First-principles data

At the LAK on r2SCAN geometries level, an O atom (neighbours Zn at 1.91 Å (which has 4 O), Zn at 1.94 Å (4 O), Zn at 1.95 Å (3 O), Zn at 2.09 Å (4 O); 3.51 Å from the defect) at an O vacancy (charge +1; the missing O was bonded to 4 Zn; nearest metals Zn at 1.9 Å, Zn at 2.1 Å, Zn at 2.3 Å, Zn at 3.1 Å and In at 3.5 Å) in In-Ga-Zn oxide (amorphous, 1:1:4 metal atomic ratio) (remark: not checked against measurements; a learned potential made the glass; this form is never the stable one in HSE06) shows an A$_{iso}$(¹⁷O) of -31.7 MHz, a principal ¹⁷O HFCC (smallest in magnitude) of -24.1 MHz, a principal ¹⁷O HFCC (middle in magnitude) of -24.3 MHz and a principal value of A(¹⁷O) with the largest magnitude of -46.7 MHz.
At the r2SCAN level, the C impurity at a coherent Ir(111)–Ru(0001) interface (lowest-energy interstitial site, 1 solute atom per 0.77 nm², 1:1 surface-cell match, 0° rotation, Ru strains of 0.5% and 0.5%) (remark: not checked against measurements; an idealized interface, with no sites tried inside the Ru) shows an impurity segregation energy, bulk Ir interstitial site as zero (negative = exothermic segregation) of -0.50 eV.